Relaxed structures from a DFT study of these cases:
- (cyclopentadienyl)tris(dimethylamido)hafnium adsorbed on wurtzite CoO(0001) with 5.7 bridging OH per nm² (a model of cobalt's native oxide)
- the reaction O-H* + HfCp(NMe2)3 → O-Hf(C5H5)(NMe2)2* + HNMe2 (HfCp(NMe2)3 = (cyclopentadienyl)tris(dimethylamido)hafnium) on wurtzite CoO(0001) with 5.7 bridging OH per nm² (a model of cobalt's native oxide)
- the reaction HfCp(NMe2)3 → Hf(C5H5)(NMe2)2* + NMe2* (HfCp(NMe2)3 = (cyclopentadienyl)tris(dimethylamido)hafnium) on wurtzite CoO(0001) with 5.7 bridging OH per nm² (a model of cobalt's native oxide)
- the reaction O-H* + HfCp(NMe2)3 → O-Hf(NMe2)3* + CpH (HfCp(NMe2)3 = (cyclopentadienyl)tris(dimethylamido)hafnium) on wurtzite CoO(0001) with 5.7 bridging OH per nm² (a model of cobalt's native oxide)

They can include metastable forms and reference structures, such as a clean host or a free molecule. Learned potentials proposed many of the starting structures, and made any amorphous part.

A slab (C11Co48H39HfN3O56), relaxed in r2SCAN+rVV10 with the first 40 atoms held:
158
Lattice="12.7368 0 0 -6.3684 11.0304 0 0 0 30" pbc="T T F"
H 1.754 0.906 6.001
H 8.122 0.905 6.001
H 0.161 3.662 6
H 6.529 3.664 6.001
H -1.429 6.42 6.001
H 4.937 6.42 6.001
H -3.023 9.176 6.001
H 3.343 9.178 6.001
O 1.616 0.842 6.953
O 7.983 0.842 6.953
O 4.662 0.851 7.036
O 11.029 0.853 7.035
O 0.023 3.598 6.952
O 3.07 3.609 7.035
O 6.391 3.6 6.953
O 9.437 3.61 7.036
O -1.568 6.356 6.953
O 1.477 6.366 7.036
O 4.799 6.357 6.953
O 7.845 6.368 7.035
O -3.161 9.113 6.953
O -0.115 9.124 7.035
O 3.206 9.114 6.953
O 6.253 9.126 7.036
Co -0.131 1.685 7.573
Co 6.238 1.686 7.574
Co -1.722 4.443 7.574
Co 4.645 4.444 7.574
Co -3.314 7.199 7.574
Co 3.053 7.201 7.574
Co -4.906 9.958 7.574
Co 1.46 9.959 7.574
Co 3.228 1.888 7.74
Co 9.595 1.89 7.74
Co 1.635 4.645 7.739
Co 8.002 4.647 7.74
Co 0.044 7.403 7.741
Co 6.411 7.405 7.74
Co -1.55 10.16 7.74
Co 4.818 10.162 7.739
O -0.073 1.818 9.524
O 6.296 1.857 9.526
O -1.607 4.614 9.498
O 4.714 4.616 9.519
O -3.247 7.338 9.516
O 3.1 7.406 9.518
O -4.84 10.101 9.517
O 1.56 10.099 9.529
O 9.584 1.818 9.691
O 3.198 1.864 9.703
O 1.627 4.617 9.688
O 7.97 4.576 9.703
O 6.402 7.346 9.703
O -0.005 7.391 9.683
O 4.812 10.123 9.715
O -1.578 10.151 9.695
Co 1.548 0.923 10.129
Co 7.903 0.925 10.102
Co -0.017 3.676 10.117
Co 4.698 6.471 10.102
Co -3.22 9.197 10.111
Co 6.291 3.694 10.171
Co -1.632 6.452 10.151
Co 3.159 9.22 10.236
Co 9.605 3.675 10.299
Co 4.769 0.947 10.423
Co 11.153 0.918 10.44
Co 3.193 3.703 10.415
Co 7.983 6.418 10.379
Co 1.571 6.465 10.366
Co -0.002 9.221 10.397
Co 6.381 9.187 10.4
O 1.53 0.855 12.05
O 7.875 0.943 12.032
O -0.022 3.634 12.029
O 4.618 6.504 12.02
O -3.253 9.106 12.02
O 6.251 3.727 12.125
O -1.668 6.374 12.059
O 3.244 9.263 12.185
O 9.667 3.628 12.267
O 1.497 6.425 12.311
O -0.02 9.206 12.347
O 4.769 0.927 12.403
O 11.12 0.918 12.449
O 3.195 3.693 12.385
O 7.988 6.312 12.396
O 6.397 9.071 12.397
Co -4.722 10.103 12.741
Co 1.602 10.173 12.707
Co 0.05 1.876 12.754
Co 6.369 1.902 12.76
Co 7.963 4.408 12.798
Co -1.501 4.622 12.784
Co 4.745 4.735 12.836
Co 6.273 7.171 12.839
Co -3.163 7.353 12.793
Co 3.07 7.413 12.769
Co 9.425 1.784 12.941
Co 3.037 1.79 13.045
Co 1.46 4.564 13.038
Co -1.741 10.025 13.044
Co -0.182 7.296 13.116
Co 4.814 10.06 13.099
O 1.418 2.688 14.087
O 7.842 2.728 14.067
O -0.189 5.387 14.114
O -1.865 8.17 14.065
O -3.391 10.924 14.078
O 5.637 5.868 14.259
H 1.336 8.456 14.442
O 2.521 10.87 14.389
O 3.554 7.691 14.661
H 4.285 7.065 14.818
H 8.255 0.399 14.855
H 6.213 5.508 14.939
H 1.3 2.677 15.04
H 7.803 2.783 15.026
H -1.774 8.241 15.026
H 7.184 9.532 15.031
H -3.453 10.819 15.032
H 0.083 0.731 15.149
H -0.284 5.528 15.062
N 5.134 10.098 15.129
H 11.096 1.141 15.181
H 6.051 8.192 15.302
C 0.921 8.54 15.445
H -0.159 10.513 15.392
C 6.25 9.238 15.542
C 11.838 0.431 15.55
C -0.009 9.547 15.863
Hf 3.182 9.369 15.966
H 9.368 1.606 16.218
H 1.351 6.516 16.302
C 0.78 7.433 16.348
H 11.888 0.519 16.645
H 6.428 9.305 16.622
H 3.641 6.349 16.712
C -0.67 9.076 16.991
C 8.854 1.265 17.119
H 7.793 1.579 17.058
C -0.179 7.775 17.293
N 2.609 10.869 17.299
H 5.216 6.518 17.515
C 4.156 6.827 17.545
N 4.023 8.269 17.5
H -1.381 9.632 17.588
H 9.285 1.821 17.967
H -0.466 7.18 18.149
H 3.735 6.418 18.476
H 4.633 9.925 18.641
C 1.987 10.507 18.563
H 0.931 10.814 18.582
H 5.735 8.534 18.713
C 4.676 8.836 18.663
H 2.012 9.428 18.714
H 2.489 10.993 19.414
H 4.21 8.494 19.6
